Q: What does EAM (force field) give for WPd8 in I4/mmm, tetragonal?
A: The elastic constant C44 is 60.53 GPa, the ν_VRH is 0.391, the aggregate compressional wave velocity VP is 4.171 km s⁻¹, the polycrystalline shear wave velocity is 1.762 km s⁻¹ and the θD from elastic constants is 239.5 K.

Q: What does r2SCAN give for Sc5PtAg4 in P4/mmm, tetragonal?
A: The elastic constant C44 is 47.62 GPa, the ν_VRH is 0.323, the aggregate compressional wave velocity VP is 4.545 km s⁻¹, the polycrystalline shear wave velocity is 2.322 km s⁻¹ and the θD from elastic constants is 288.1 K.